When the reaction C2H5* → C2H4* + H* on Si-terminated HfSi(210) (axes b < c < a) is calculated with r2SCAN+rVV10//rev-vdW-DF2 (remark: the same calculation in rev-vdW-DF2 missed its lab check), the activation energy (E_a) relative to the adsorbed reactant state is 0.48 eV. We ran LC-ωPBE-D3(BJ)/SMD//B3LYP-D4 on the reaction of the WO3 model cluster WO2(OH)-OWO2OH with two molecules of HF in water that breaks the W–O bond (via initial addition of the incoming ligand to the metal, 1 M etchant as a preformed complex, 3 added explicit waters) (remark: this method missed its lab check; the metal has fewer neighbors than in many solids, so may react far more easily than its film; the metal may hold too few waters; ωB97M-V's barriers on metals are below measured ones; forms with a further bridge, which can be much lower, were left out) and found that its log₁₀(k_TST/s⁻¹) per bond (25 °C, [preassociated etchant] = 1 M) is 3.7. When a C atom (bonded to H, 2 C and Ru, and to W of the surface) of intact adsorbed Ru(EtCp)2 on bare (110)-oriented tungsten surface (θ = 0.88 nm⁻²) is calculated with r2SCAN on r2SCAN+rVV10 geometries (remark: partly dissociated, with a bond stretched by over 18%), the ground-state q_Bader(C) is -0.33 e, the Bader charge of C with the core hole (hole charge included) is -1.08 e and the Bader electrons gained by the adsorbate upon core-hole creation (overestimates the charge transfer) is 0.87. When interstitial H in Ga3AlP4 [P-43m] (an ordered alloy) is calculated with DD-RSH-CAM (remark: a lower state may be missing; this method missed its lab check), the highest stable charge state is 1 e and the minimum stable charge q_min is -1 e. When a Zn atom (bonded to 4 O; 3.69 Å from the defect) at interstitial H (charge -1; as H on metal; nearest metals In at 1.8 Å, Zn at 2.4 Å, Zn at 2.5 Å, In at 2.8 Å and Zn at 3.0 Å) in amorphous phase of In-Ga-Zn-O with 2:1:3 cation stoichiometry is calculated with HSE06 on r2SCAN geometries (remark: such values missed their lab check; a learned potential made the glass; usually not the lowest form at this charge), the ⁶⁷Zn quadrupole coupling constant (C_Q) is -27.7 MHz. We ran DFT (r2SCAN) on Ti replacing Mo at the coincidence heterointerface of the tetragonal polymorph of MoSi2, (110) face, and the Ta-terminated (0001) face of WC-prototype TaN (site of lowest segregation energy, one solute atom per 0.71 nm², near-coincidence match of 4:9 surface cells, in-plane rotation 0.1°, misfit accommodated by straining TaN 2.8% and 2.5%) (remark: an idealized interface, with no sites tried inside the TaN) and found that its shortest Ti-Si distance from the solute is 2.56 Å, its shortest Ti-Ta distance from the solute is 2.79 Å, its shortest Ti-Mo distance from the solute is 3.19 Å, its net atomic charge of the Ti solute (Bader) is 1.15 e, its on-site moment of the Ti solute by Hirshfeld population analysis is 0.00 Bohr magnetons and its atomic volume of the Ti solute (Voronoi) is 14.1 Å^3. When one added atom of lutetium in LuAl3 [Pm-3m, #221] (on an Al site, having kicked out the Al atom) is calculated with RPBE + dilute-defect thermodynamics (remark: not checked against measurements), the effective E_f of the defect in stoichiometric material at low T is 3.32 eV. We ran r2SCAN-D4//ωB97X-D3(BJ) on an intermediate of the gas-phase reaction CoCp(CO)2 + SiF(OSiH3)3 → CoF(CO)2 + Si(OSiH3)3(cyclo[CHCHCHCHCH]) (singlet, with both the old and the new bonds; second reactant: a molecular model of a fluoride; surface modeled: silica) (remark: not checked against measurements) and found that its enthalpy minus the summed enthalpies of the isolated reactants, all at 298 K is 188.6 kJ/mol.